Computed values

cubic AgSbSe₂ (Fd3̄m)
functional: r2SCAN+rVV10
net magnetic moment μ: 0.0 μ_B/atom

hexagonal NaSnAs (P6₃mc)
functional: r2SCAN, of the electrons alone, at long wavelengths
birefringence Δn: 0.613
optical index n: 3.190